DFT results

## Nb3Fe8In (P3m1)
r2SCAN results
ρ × λ (worst axis): 23.7 ×10⁻¹⁶ Ω m²
spin polarization of the current: -10 %

## RbSrVS4 (P21/m, no. 11)
r²SCAN+rVV10 results
nearest-neighbour bond length d(V–S): 2.14 angstrom
nearest-neighbour bond length d(Sr–S): 2.99 angstrom
nearest-neighbour bond length d(Rb–S): 3.39 angstrom

## Li4CrNbTe2O12 (P1)
r²SCAN shifted to the HSE06 gap results
long-wavelength index of refraction: 2.03
high-frequency dielectric constant: 4.12
refractive index at a wavelength of 589 nm: 2.08
Δn (long-wavelength limit): 0.031
birefringence Δn at 589 nm: 0.039
Abbe number: 25

## Ba3Ag2Zn2P4 (P-3m1, no. 164)
r²SCAN+rVV10 results
solar absorptance of an opaque sample: 65 %
luminous transmittance of a 10 nm thick film: 32 %
hyperbolic window width: 0.00 eV
mean ε2 over 800–2500 nm (interband only, no Drude term): 0.49

## BaIn2Te4 (I4/m, no. 87)
r²SCAN+rVV10 results
hull distance: 89 meV atom⁻¹
cohesive energy per atom: 3.38 eV per atom
mass per unit volume: 5.53 g/cm^3
formation energy with SOC: -0.865 eV per atom

## CaMgGeCl6 (P42nm, no. 102)
r²SCAN+rVV10 shifted to the HSE06 gap results
long-wavelength index of refraction: 1.89
high-frequency dielectric constant: 3.55
refractive index at a wavelength of 589 nm: 1.94
Δn (long-wavelength limit): 0.035
birefringence Δn at 589 nm: 0.035
Abbe number: 24

## C18H12N2O4Zn (P-1, no. 2)
HSE06 results
calculated lowest direct bandgap: 3.97 eV
calculated band gap with SOC: 3.95 eV

## Mo2CrRh9 (P4/mmm, no. 123)
r2SCAN results
abs(CQ) for Cr: 1.54 MHz
highest nuclear quadrupole resonance frequency of chromium: 0.772 MHz